DFT results

O vacancy occupied by a single H atom in a-InGaZnO4, mean over 4 sites with 1 In + 1 Ga + 2 Zn around the site by DFT-HSE06 (remark: a learned potential made the glass; not checked against measurements) => H incorporation energy per atom in the vacancy, referenced to H2 gas, charge 0 when empty and +1 when filled, Fermi level at the CBM (negative is favorable) -0.77 eV